Computed values

B3PW91 run on NaAcPb2Se2S2 (Imm2, No. 44) finished: theoretical E_gap = 1.79 eV
HSE12s run on W3Co (Pm-3n, No. 223) finished: theoretical E_gap = 0.00 eV
r²SCAN+D3(BJ)-ATM run on inverse spinel Cd2SnO4 (Imma, No. 74) finished: theoretical E_gap = 0.87 eV
hybrid DFT (HSE06) run on TiNbPtAl5 (Pmm2, No. 25) finished: theoretical E_gap = 0.00 eV
DFT-PBEsol run on BaZnGa (P-6m2, No. 187) finished: theoretical E_gap = 0.00 eV
DFT (r2SCAN) run on La2IrAg (P4/mmm, No. 123) finished: theoretical E_gap = 0.00 eV
hybrid DFT (HSE06) run on Cd2HgSe3 (P-4m2, No. 115) finished: theoretical E_gap = 0.89 eV
LDA+SOC run on ordered Sc0.5In0.5N (R-3m, No. 166) finished: theoretical E_gap = 1.74 eV